Computed values

| Formula | Symmetry | System | Method | Result |
|---|---|---|---|---|
| Na3BrI2 | No. 71 | neutral I-on-Br antisite (IBr), 30-site supercell, all Δμ = 0 relative to the elemental phases | PET-OMat-S (machine-learned potential) | formation energy E_f 0.6 eV |
| Hf3TiS3Se5 | Pm | sheet, 1 layer | PET-MAD-S 1.6+D3(BJ) (machine-learned potential) | cleaving energy 0.4 J/m² |
| ZrTe2 (zirconium ditelluride) | No. 12 | (010) facet, d_slab = 3.9 Å | r2SCAN meta-GGA | CBM depth below vacuum 4.5 eV |
| ordered Rb0.5K0.5Au | No. 38 | (110) facet, d_slab = 10.0 Å | r2SCAN meta-GGA | nearest-neighbor distance averaged over all atoms 3.139 angstrom; geometric slab thickness excluding atomic radii 8.663 angstrom; minimum atomic pair distance r_min 2.892 angstrom |